{"formula": "SiTe2", "sg": "#122", "xc": "PBE0@PBE", "calculated minimum direct energy gap [eV]": 2.545}
{"formula": "AlGa2InO6", "sg": "#8", "xc": "GGA-PBE", "remark": "doubtful", "hole effective mass (harmonic mean over directions) [m_e]": 3.735}
{"formula": "3R-MoSe2", "case": "2D form, number of layers: 3", "xc": "rev-vdW-DF2", "remark": "doubtful", "conduction band minimum below the vacuum level [eV]": 4.07}
{"formula": "Co2NiSi6", "sg": "I4/mmm", "xc": "LDA", "density of states within about 0.2 eV of the Fermi energy [states/eV per atom]": 0.248}